Simulation summary

compound	space group	system	functional	remark	result
Cl segregating to the (21-31) twin boundary of hexagonal close-packed Ru	-	solute coverage of one atom per 0.93 nm²	PBEsol	only its sign in r2SCAN was checked against measurements	Rice-Wang change in the work of separation per solute atom (negative if embrittling) (solute at its most stable site on either fracture surface) -4.15 eV
cyclic surface species cyclo[CCCHCHCHCH] on the mixed silicon/titanium-terminated Ti5Si3(0001) face	-	-	rev-vdW-DF2	this method missed its lab check; the program warned about an electronic state	formation energy (against CH4(g) and H2(g)) 4.84 eV
threefold-coordinated Ge atom with one dangling bond and three Ge neighbours, near the interface between GeO2 and Ge(001)	-	1.5 Å into the Ge from interface 2, total charge 0, reaction: Ge-H + HF → Ge-F + H2	HSE06	one path at one site in one model; not checked against measurements	energy of the transition state relative to the neutral passivated site alone and HF in the gas 1.88 eV; energy of the final state relative to the neutral passivated site alone and HF in the gas 0.23 eV; reaction energy from separated reactants to separated products -0.05 eV
w-Al0.67Sc0.33N(0001) capacitor (Pt(111) electrodes, shorted, V = 0)	-	thickness 8 cation planes, zigzag-ordered alloy, fcc Pt electrode strained to the film, abrupt single-domain model, top-interface electrode layer adjacent to the film made entirely of Al, polarization oriented toward the top interface	LDA on r²SCAN+rVV10 geometries	not checked against measurements; an electrode reconstructed	shift of the top interface's electron barrier from the unmodified interface's -0.80 eV
aqueous cleavage of the Zn-O bond of Zn(OH)(H2O)2-OIn(OH)2(H2O) (a cluster model of an oxide of In, Ga, Zn or Sn, such as IGZO or ITO) by HF with H3O⁺	-	+3 explicit H2O, 1 M etchant in already associated form, alternative to the lowest route found, entering ligand binds the metal first	LC-ωPBE-D3(BJ)/SMD//B3LYP-D4	this method missed its lab check; the metal has fewer neighbors than in many solids, so may react far more easily than its film; the metal may hold too few waters; ωB97M-V's barriers on metals are below measured ones; forms with a further bridge, which can be much lower, were left out	Gibbs energy barrier at 25 °C (largest rise from the reactants or any minimum reached first) 26.2 kJ/mol
4H-silicon carbide	-	B–Si complex (B_C–Si_C), 4H polytype, charge -1, on the C site with 4 Si at 1.89 Å, atom: Si with 4 Si at 2.14 to 2.15 Å, part of the defect	PBEsol ΔSCF on r²SCAN geometries	such values missed their lab check; the frozen core may make Si's shifts 10 to 20% too large	core-level Si 2p binding-energy shift (relative to the mean over Si's sites in the perfect crystal) -3.28 eV
HF2⁻ attack on a Si(OH)3-OSiH3 cluster representing SiO2 with Si–O bond rupture in aqueous medium	-	6 added explicit waters, c(etchant) = 1 mol/L, along the associative path	LC-ωPBE-D3(BJ)/SMD//B3LYP-D4	this method missed its lab check; the change with temperature is unreliable	log10 of the Eyring rate per bond in s⁻¹ (80 °C, 1 mol/L of etchant) 2.6
transition state of the gas-phase protolysis Hf(N(CH3)2)3Cp + N2H4 → Hf(N(CH3)2)3(NH2NH) + CpH	-	reaction path with spin multiplicity 1	ωB97X-D3(BJ)	-	magnitude of the imaginary frequency 1099 cm-1; total Hirshfeld charge on the first reactant's atoms -0.12 e
cubic GaAs (gallium arsenide)	F-43m	interstitial Ni at the Ga core of the perfect 60° dislocation, Burgers vector 1/2⟨110⟩, line along ⟨110⟩, glide plane (111), core structure: glide set, with a 5/7 ring and a single period, one defect per 16.0 Å of line	HSE06 on r²SCAN geometries	the same calculation in r2SCAN missed its lab check in Si	binding energy to the dislocation (positive if they attract, charge 0) 0.77 eV
Si(100)-(2×1) surface made up of H–Si–Si–OH dimers with all OH groups on one side of the row	-	band of the O-H stretch of OH bonded to Si (2 modes per cell) at the reacting site before the step O-H* + MoO2Cl2 → O-MoO2Cl* + HCl, in-plane cell area of 1.2 nm²	r²SCAN+rVV10	not checked against measurements	infrared intensity (per cell, field normal to the surface) 41 km/mol
Si monomer on bare TaC(100)	-	-	transition-state theory on r²SCAN+rVV10	this method missed its lab check on barriers	rate per path of hopping in the easiest direction (25 °C) 20 s⁻¹; rate per path of hopping in the easiest direction (100 °C) 3300 s⁻¹; rate per path of hopping in the easiest direction (250 °C) 1.2e+06 s⁻¹; rate per path of hopping in the easiest direction (400 °C) 3e+07 s⁻¹
vacuum-separated ZrO2 (-111) slab containing 6 cation layers and constructed from the monoclinic structure (space group P21/c)	-	clean surfaces, 2 Ga substituting for Zr and 1 O vacancy per 44 Å² cell, dopants in the surface cation layer	PBEsol on r²SCAN+rVV10 geometries	not checked against measurements	solution energy (taking up β-Ga2O3 and giving off monoclinic ZrO2) 0.515 eV per Ga; change on doping in the vacuum-level step (face near the dopants minus far face) 0.25 eV
a-InGaO (In:Ga = 1:5)	-	O atom (bonded to 3 Ga; 3.29 Å from the defect) at an O vacancy holding one H (charge -1; as H on metal; the missing O was bonded to 3 Ga; nearest metals Ga at 1.8 Å, Ga at 1.8 Å, Ga at 2.0 Å, Ga at 3.3 Å and Ga at 3.6 Å)	HSE06 on r²SCAN geometries	such values missed their lab check; a learned potential made the glass; metals trap two of the electrons, and in HSE06 such forms are almost never as stable as charge +1	quadrupole coupling C_Q of ¹⁷O 4.36 MHz
surface-hydroxylated anatase TiO2(001) (4.7 OH_t/nm²)	-	O atom (bonded to C and Si, and to Ti of the surface; one of 2 alike) of intact adsorbed Si(nPr)(OMe)3, at a coverage of 0.78/nm²	r²SCAN ΔSCF on r²SCAN+rVV10 geometries	not checked against measurements; the real surface's full reconstruction is left out	core-level O 1s binding-energy shift (relative to O bonded to C and Si in gaseous Si(nPr)(OMe)3) -0.18 eV; initial-state part of the O 1s shift (relative to O bonded to C and Si in gaseous Si(nPr)(OMe)3) 1.67 eV; final-state (screening) part of the O 1s shift (relative to O bonded to C and Si in gaseous Si(nPr)(OMe)3) -1.85 eV
splitting of surface-bound MoO2Br2 into adsorbed MoO2Br and one bromine adatom on the silicon-terminated (110) face of Mo3Si precovered with 5.9 iodine atoms per square nanometer	-	in-plane cell area 1.35 nm²	harmonic transition-state theory on optB88-vdW//rev-vdW-DF2	the same calculation in rev-vdW-DF2 missed its lab check on clean surfaces' barriers; the layer rearranges into a higher form than its reference, and a lower one may exist; the barrier may be far too high, as the path may not begin at the reactant's lowest pose; only an estimate, as no saddle converged; may be too fast, as any rise to the separated fragments isn't counted	log10 of the forward rate constant in s⁻¹ (200 °C) 8.5; log10 of the forward rate constant in s⁻¹ (300 °C) 9.2; log10 of the forward rate constant in s⁻¹ (400 °C) 9.7
the second transition state in the aqueous cleavage of the Ge-O bond of Ge(OH)3-OSiH3 (a cluster model of SiGe's oxide) by HF2⁻	-	1 further explicit water, etchant at 1 mol/L, associative path; at this point: Ge-O breaks and H transfer	B3LYP-D4/C-PCM	-	Ge-O distance (bond to the leaving group) 2.081 Å; magnitude of the imaginary frequency 147 cm-1